formula; case; functional; remark; kinetic energy of the target slab 13.7 fs into the simulation [eV]; kinetic energy of the target slab 16.7 fs into the simulation [eV]; kinetic energy of the target slab 22.5 fs into the simulation [eV]; kinetic energy of the target slab 28.3 fs into the simulation [eV]; kinetic energy of the target slab 36 fs into the simulation [eV]; kinetic energy of the target slab 41 fs into the simulation [eV]
clean W(100) surface; one impact of a neutral 15 eV He atom, normally incident, aimed 0.90 Å from a top-layer W atom and 1.31 Å from one 1.5 Å deep, substrate temperature 0 K, depths relative to the highest substrate atom, negative above it; r2SCAN molecular dynamics; one trajectory, not a mean; 0.40; 0.51; 0.63; 0.79; 0.74; 0.68